gas-phase dissociation SiCl2(NMe2)2 → SiCl(NMe2)2 + Cl
functional: B2GP-PLYP-D3(BJ)//ωB97X-D3(BJ)
remark: not checked against measurements
bond dissociation energy at 0 K: 4.87 eV

thorium segregated at the Ir(111)∥N-terminated wz-AlN(000-1) coincidence interface, one solute atom per 0.77 nm², matched at 4:3 surface cells, rotated by 30°, AlN strained by 1% and 1%
functional: RPBE
remark: the same calculation in r2SCAN missed its lab check; an idealized interface, with no sites tried inside the AlN
Rice-Wang change in the work of separation per solute atom (negative if embrittling) (solute on the Ir fracture surface): -2.06 eV

individual Rh adatom at the Ru(0001) B-step with triangular microfacets
functional: transition-state theory on r2SCAN+rVV10 with PBEsol's prefactor
remark: this method missed its lab check on barriers; the slab's magnetism may be an artefact
rate per path of hopping along the step's foot (25 °C): 640 s⁻¹
rate per path of hopping along the step's foot (100 °C): 47000 s⁻¹
rate per path of hopping along the step's foot (250 °C): 6.4e+06 s⁻¹
rate per path of hopping along the step's foot (400 °C): 9.6e+07 s⁻¹

H-containing amorphous SiBCN (8 at.% H, simulated as Si<sub>28</sub>B<sub>24</sub>N<sub>54</sub>C<sub>8</sub>H<sub>10</sub>), one He atom, at one cell's bottleneck, in a ring of 4 Si, 3 B and 7 N atoms, centred 2.01 Å from the nearest atom of the undisturbed glass, closest contact He to N 2.16 Å, at the transition state
functional: r2SCAN+rVV10
remark: the glass is a bond-switching model
harmonic wavenumber of the guest with the glass held still (highest mode): 710 cm-1
harmonic wavenumber of the guest with the glass held still (2nd highest mode): 440 cm-1

gas-phase reaction Ru(C2H5)Cp(CO)2 → Ru(C2H5)(CO)2 + Cp
functional: r2SCAN+rVV10//PBE0-D3(BJ)
remark: not checked against measurements
reaction enthalpy at 298 K: 364.7 kJ/mol

cubic Y2O3 (Ia-3), interstitial C
functional: G0W0 from r2SCAN + r2SCAN relaxation energies
remark: a lower state may be missing; the host's gap may be too narrow; not converged with the cell's size; not checked against measurements
transition level above valence band (+2/+1): 3.36 eV
transition level above valence band (-1/-2): 4.99 eV

ScOs2 (P63/mmc), r2SCAN structure
functional: r2SCAN + spin-orbit coupling + Boltzmann transport with a constant mean free path
remark: the same calculation in r2SCAN missed its lab check; a component's sign depends on the scattering that is assumed; so anisotropic that a polycrystal's value can lie far from the mean
ordinary weak-field Hall coefficient at 295 K (negative if electron-like) (field along a): 0.291 ×10⁻¹⁰ m³/C
ordinary weak-field Hall coefficient at 295 K (negative if electron-like) (field along c): -0.643 ×10⁻¹⁰ m³/C
ordinary weak-field Hall coefficient at 295 K (negative if electron-like) (averaged over directions): -0.020 ×10⁻¹⁰ m³/C

a-SiO<sub>2</sub> (4.1 OH/nm²), reaction SiMe3(NHSiMe3) → hmds* + H* (by N-H scission, opening one of the surface's Si-O bonds; SiMe3(NHSiMe3) = hexamethyldisilazane), 1.45 nm² cell
functional: optB88-vdW//r2SCAN+rVV10
remark: r2SCAN+rVV10 missed its lab check on barriers; one patch of a glass that a learned potential made; the slab has a lower form
transition-state energy (relative to the separated reactants): -0.17 eV